{"formula": "electron-induced heterolysis IrO2(OH)2 → IrO2(OH)⁺ + OH⁻ in the gas phase", "xc": "CCSD(T)//ωB97X-D3(BJ)", "remark": "not checked against measurements; some of this molecule's thresholds have a large triples correction", "thermodynamic threshold (T = 0 K) [eV]": 10.03}
{"formula": "gas-phase dissociative electron attachment e⁻ + GeMe2F → GeMeF + CH3⁻", "xc": "B2GP-PLYP-D3(BJ)//ωB97X-D3(BJ)", "remark": "not checked against measurements", "thermodynamic threshold (T = 0 K) [eV]": 1.68}